Computed values

Hf0.5Zr0.5O2 (Pca2₁) doped with Ti at 12.5% of the cation sublattice, (111) film at -2% biaxial strain, one quasi-random Hf14Zr14Ti4O64 cell / r2SCAN+rVV10 / mean Ti charge state from Bader partitioning, positive for electron loss 2.36 e / mean Hf charge state from Bader partitioning, positive for electron loss 2.72 e / mean Zr charge state from Bader partitioning, positive for electron loss 2.69 e / mean O charge state from Bader partitioning, positive for electron loss -1.33 e